Simulation summary

## nitrogen substituting for oxygen near the interface of amorphous SiO2 on amorphous InGaZnO4, model 2, 6.4 Å into the a-InGaZnO4 from interface 1
HISS results
remark: one site in one model; a metastable level in HSE06; the glass itself may hold the carrier; includes a wider rearrangement of the stack; an unsure charge correction; the same calculation in HSE06 missed its lab check
(+4/+3) charge transition level above the VBM of amorphous InGaZnO4: 2.87 eV